| compound | symmetry | method | remark | ΔHf [eV atom⁻¹] |
|---|---|---|---|---|
| Li2SiTe3 | Imm2, no. 44 | HSE06 hybrid DFT | - | -0.61 |
| Co2IrSc | P4/mmm, no. 123 | DFT (PBEsol) | - | -0.25 |
| Ir6CrTa | P4/mmm, no. 123 | SevenNet-l3i5 (machine-learned potential) | - | -0.45 |
| SnPb2SiAs4 | I-42m, no. 121 | r2SCAN meta-GGA | - | 0.11 |
| Ga2BNP2 | Cm, no. 8 | RPA@r2SCAN | - | -0.39 |
| Cu2In2SSe3 | P1 | r2SCAN meta-GGA | - | -0.58 |
| AlGaIn2P4 | R3m, no. 160 | PET-OMAD-S+D3(BJ) (machine-learned potential) | - | -0.27 |
| AlSnCo2Ir2Hf2 | P-4m2, no. 115 | DFT-LDA | doubtful: it includes the strain energy of another functional's geometry | -0.65 |
| Co4NbTi | F-43m, no. 216 | MACE-MPA-0 (machine-learned potential) | - | -0.23 |
| Sn2CdO2Cl2 | C2/m, no. 12 | rev-vdW-DF2 | - | -1.35 |
| AuCo3Ca2 | R-3m, no. 166 | MACE-MPA-0 (machine-learned potential) | - | -0.07 |
| SnInTe | R-3m, no. 166 | r2SCAN+rVV10 | doubtful: it includes the strain energy of another functional's geometry | -0.28 |